First-principles data

formula & symmetry & system & functional & remark & substitution energy [eV] \\
\hline
Ag2MnSnS4 & I-4, No. 82 & Sn-site Sb (Sb(Sn)), 1 in 4 & r²SCAN & - & 1.5 \\
Pd4In3 & R-3, No. 148 & In-site Al (Al(In)), 1 in 12 & r2SCAN+rVV10 & doubtful: it includes the strain energy of another functional's geometry & -0.6 \\
Sr4BiTe3 & Pm-3m, No. 221 & Te-site I (I(Te)), 1 in 12 & HSE06 & - & -1.1 \\
Zr6C2N & P-31m, No. 162 & Zr-site Hf (Hf(Zr)), 1 in 18 & HSE06 & doubtful: the cells may differ in a second way, such as a distortion that only some of them made, so their differences needn't come from the stated change & -0.1 \\
Ni8AgCu4Sn3 & Pmmm & Ga substituting for Ni (next to 2 Ag, 4 Cu, 4 Ni and 2 Sn), 1 in 16 & r²SCAN & - & 0.1 \\
ScNiZn4 & Pmma & W substituting for Sc, 1 in 4 & OFR2 & doubtful: it includes the strain energy of another functional's geometry & 2.8 \\
VW4CN4 & P3m1 & P substituting for N (site 4 of 4), 1 in 16 & PBEsol & - & 1.5 \\
MnPdTe & R3m, No. 160 & Mn-site vanadium, 1 in 8 & PBEsol & - & 0.8 \\
Zr3Ti3GaSb2 & P-62m, No. 189 & Sb-site Pb (Pb(Sb)), 1 in 6 & r2SCAN+SOC & doubtful: it includes the strain energy of another functional's geometry & 1.4 \\
MAX-phase Ta2GaC & - & Ga-site Zn (Zn(Ga)), 1 in 8 & PBEsol & - & 0.5 \\
Pt5GaP & P4/mmm, No. 123 & Ga-site Ag (Ag(Ga)), 1 in 4 & PBEsol & - & 1.8 \\
Cs3PtO4 & I4/mmm, No. 139 & O-site Se (Se(O)), 1 in 16 & LDA & doubtful: it includes the strain energy of another functional's geometry & 2.7 \\